PBEsol+U+V run on KVOF3 in No. 8, element: V finished: average linear-response Hubbard U = 5.63 eV, mean linear-response V (metal–ligand) = 1.37 eV, d-state share of the valence band edge calculated with PBEsol+U+V = 63 %